Calculated properties

Formula	System	Method	Remark	ΔE_B(In 1s, initial state) with respect to the pristine-film In average [eV]	In 1s binding energy shift in the initial-state approximation, relative to the same atom without the defect [eV]
amorphous InGaZnO4 of low density (5.53 g/cm³)	In atom (bonded to 5 O and 1 H; to 6 O without the defect; 2.15 Å from the defect) at an O vacancy holding one H (charge +1; as H on metal; the missing O was bonded to 1 In and 2 Ga; nearest metals Ga at 1.7 Å, In at 2.2 Å, Ga at 2.5 Å, Zn at 3.0 Å and Ga at 3.5 Å)	r2SCAN	not checked against measurements; a learned potential made the glass; without the cell's charged background, about 0.2 eV higher per unit of positive charge; with the core hole its sign may differ	0.36	0.41